Simulation summary

| Formula | Symmetry | System | Method | Result | observed |
|---|---|---|---|---|---|
| Ta3Nb3Pb2 | R32 | - | PBE | a 7.689 angstrom; c-axis lattice parameter 9.090 angstrom; ρ_calc 13.23 g/cm³; avg. NN distance rNN 2.766 angstrom; min. Pb–1NN distance 2.994 angstrom; longest Pb–X distance (X = first-shell neighbor) 3.026 angstrom | - |
| Ba8FeRh4 | Pm-3m, No. 221 | - | PBE | a 7.680 angstrom | - |
| MgSiTe3 | Cm, No. 8 | under 1.5 GPa pressure | rVV10 | a 15.51 angstrom; b-axis length 3.963 angstrom; c-axis lattice parameter 9.870 angstrom; ρ_calc 4.789 g/cm³; avg. NN distance rNN 2.667 angstrom; mean first-shell distance at the Te site 2.707 angstrom | - |
| Cd7HgS8 | Cm, No. 8 | (010) plane strained biaxially by +2% | PBEsol | a 13.73 angstrom; b-axis length 8.085 angstrom; c-axis lattice parameter 7.303 angstrom; ρ_calc 5.095 g/cm³; avg. NN distance rNN 2.539 angstrom; min. Hg–1NN distance 2.561 angstrom | - |
| MnZnSe2 | P-3m1, No. 164 | - | PBEsol | a 3.758 angstrom; c-axis lattice parameter 6.104 angstrom; ρ_calc 6.188 g/cm³; avg. NN distance rNN 2.648 angstrom | Zn0.5Mn0.5Se (alloy, wurtzite, P63mc): density = 4.7869 g/cm³ (X-ray density, X-ray diffraction) |
| Ta4Co6AgCu | Cm, No. 8 | - | PBEsol | a 8.370 angstrom; b-axis length 4.818 angstrom; c-axis lattice parameter 7.703 angstrom; ρ_calc 13.35 g/cm³; avg. NN distance rNN 2.451 angstrom; angle β between the conventional lattice vectors a and c 90.31 degrees | - |
| Sn2GeC | P-4m2, No. 115 | under 4 GPa pressure | PBE | a 3.894 angstrom; c-axis lattice parameter 5.658 angstrom; ρ_calc 6.233 g/cm³; avg. NN distance rNN 2.343 angstrom; min. Ge–1NN distance 2.559 angstrom; longest Ge–X distance (X = first-shell neighbor) 2.559 angstrom | - |
| WSiC2 | P63mc, No. 186 | (11-20) plane strained biaxially by -1% | PBEsol | a 3.065 angstrom; c-axis lattice parameter 11.11 angstrom; ρ_calc 8.592 g/cm³; avg. NN distance rNN 1.918 angstrom; min. Si–1NN distance 1.859 angstrom; longest Si–X distance (X = first-shell neighbor) 1.929 angstrom | - |
| Ti6GaAs | P-6m2 | -2% biaxial strain in the (0001) plane | PBEsol | a 5.495 angstrom; c-axis lattice parameter 4.623 angstrom; ρ_calc 5.932 g/cm³; avg. NN distance rNN 2.716 angstrom; min. Ga–1NN distance 2.748 angstrom; longest Ga–X distance (X = first-shell neighbor) 2.794 angstrom | - |
| GaAl3N4 | C2/m, No. 12 | (001) plane strained biaxially by -2% | PBEsol | a 10.09 angstrom; b-axis length 3.237 angstrom; c-axis lattice parameter 10.31 angstrom; ρ_calc 4.368 g/cm³; avg. NN distance rNN 1.895 angstrom; min. Ga–1NN distance 1.911 angstrom | - |
| Sc3Ga2N5 | C2/m, No. 12 | (100) plane strained biaxially by -2.25% | PBEsol | a 10.31 angstrom; b-axis length 3.039 angstrom; c-axis lattice parameter 7.371 angstrom; ρ_calc 5.589 g/cm³; avg. NN distance rNN 2.131 angstrom; min. Sc–1NN distance 2.163 angstrom | - |
| B3N2P | Cm | -2.4% uniaxial strain along [010] | PBEsol | a 10.20 angstrom; b-axis length 2.695 angstrom; c-axis lattice parameter 6.783 angstrom; ρ_calc 3.388 g/cm³; avg. NN distance rNN 1.628 angstrom; min. B–1NN distance 1.548 angstrom | - |